DFT results

According to r2SCAN+rVV10, OH adsorbed on bare Re(0001) (coverage 0.95 per nm², intact) has an E_def(surface) of 0.23 eV, an adsorbate contribution to the deformation energy of 0.01 eV, an interaction energy between the deformed adsorbate and the deformed surface of -4.16 eV, a nonlocal dispersion component of E_ads of -0.17 eV, a change in zero-point energy upon adsorption of 0.14 eV and a highest-frequency harmonic mode of the adsorbate of 3791 1/cm.
At the r2SCAN+rVV10 level, acetic acid adsorbed on bare GaP(110) (coverage 0.80 per nm², intact) shows an E_def(surface) of 0.16 eV, an adsorbate contribution to the deformation energy of 0.13 eV, an interaction energy between the deformed adsorbate and the deformed surface of -1.49 eV and a nonlocal dispersion component of E_ads of -0.24 eV.
According to r2SCAN+rVV10, O2 adsorbed on bare anatase TiO2(001) (coverage 0.78 per nm², intact) (remark: the real surface's reconstruction is left out; the surface is metastable, as it has a lower form) has an E_def(surface) of 0.00 eV, an adsorbate contribution to the deformation energy of 0.00 eV, an interaction energy between the deformed adsorbate and the deformed surface of -0.20 eV, a nonlocal dispersion component of E_ads of -0.11 eV, a change in zero-point energy upon adsorption of 0.02 eV and a highest-frequency harmonic mode of the adsorbate of 1610 1/cm.
At the r2SCAN+rVV10 level, adsorbed TiI4 on Si(111):H with every surface Si site bearing one H (molecular adsorption, coverage 0.87 nm⁻²) shows an E_def(surface) of 0.00 eV, an adsorbate contribution to the deformation energy of 0.00 eV, an interaction energy between the deformed adsorbate and the deformed surface of -0.42 eV, a nonlocal dispersion component of E_ads of -0.35 eV, a change in zero-point energy upon adsorption of 0.01 eV and a highest-frequency harmonic mode of the adsorbate of 335 1/cm.
At the r2SCAN+rVV10 level, adsorption of MoO2Cl2 on fluorinated wurtzite ZnO(0001) carrying 5.6 bridging F per square nanometre (molecular adsorption, coverage 0.92 nm⁻²) (remark: the slab has an unscreened polarization field; a bond of the surface opens) shows an E_def(surface) of 1.38 eV, an adsorbate contribution to the deformation energy of 1.33 eV, an interaction energy between the deformed adsorbate and the deformed surface of -4.90 eV, a nonlocal dispersion component of E_ads of -0.47 eV, a change in zero-point energy upon adsorption of 0.03 eV and a highest-frequency harmonic mode of the adsorbate of 1044 1/cm.
At the r2SCAN+rVV10 level, CoCp(CO)2 adsorbed on Ge(100)-(2×1), with one OH and one H on each dimer, and every OH on the same side of the row (molecular adsorption, coverage 0.78 nm⁻²) (remark: at best metastable, as a reacted form is lower in r2SCAN+rVV10) shows an E_def(surface) of 0.07 eV, an adsorbate contribution to the deformation energy of 0.01 eV, an interaction energy between the deformed adsorbate and the deformed surface of -0.73 eV and a nonlocal dispersion component of E_ads of -0.36 eV.
At the r2SCAN+rVV10 level, octafluorocyclobutane adsorbed on fluorinated bixbyite Y2O3(111), with 3.1 bridging F per nm² (molecular adsorption, coverage 0.52 nm⁻²) shows an E_def(surface) of 0.01 eV, an adsorbate contribution to the deformation energy of 0.03 eV, an interaction energy between the deformed adsorbate and the deformed surface of -0.69 eV and a nonlocal dispersion component of E_ads of -0.33 eV.
According to r2SCAN+rVV10, O2 adsorbed on GaN(10-10), with one OH on each top Ga and one H on each top N (coverage 1.01 per nm², intact) has an E_def(surface) of 0.00 eV, an adsorbate contribution to the deformation energy of 0.00 eV, an interaction energy between the deformed adsorbate and the deformed surface of -0.18 eV, a nonlocal dispersion component of E_ads of -0.11 eV, a change in zero-point energy upon adsorption of 0.02 eV and a highest-frequency harmonic mode of the adsorbate of 1620 1/cm.